First-principles data

1. Ra2AsI (space group R-3m), (11-20) surface, 4.9 Å film: HISS electron affinity 1.8 eV
2. CsAgTeS3 (space group P21/c), (001) surface, 4.1 Å film: HISS+SOC electron affinity 3.7 eV
3. Mo1 S1 Se3 W1 (space group No. 6), 2D sheet, thickness 1 layer: rev-vdW-DF2 (remark: doubtful) electron affinity 4.2 eV
4. Sb1 Se2, Bi<sub>Se</sub> center (3-fold site) in a sheet, 1-in-48 replacement: r2SCAN (remark: doubtful) electron affinity 4.8 eV
5. MgCd2S3 (space group Cmc21), (100) surface, 18.4 Å film: HSE06 electron affinity 3.8 eV
6. Ca1 O6 Sr5(010) surface (space group No. 12), 5.4 Å thick film: PBEsol electron affinity 1.7 eV
7. Bi1 O3 Y1(10-11) surface (space group No. 148), 9.8 Å thick film: WC electron affinity 2.9 eV
8. Hf1 O6 Pb1 Sr2(010) surface (space group No. 14), 8.8 Å thick film: PBEsol electron affinity 4.5 eV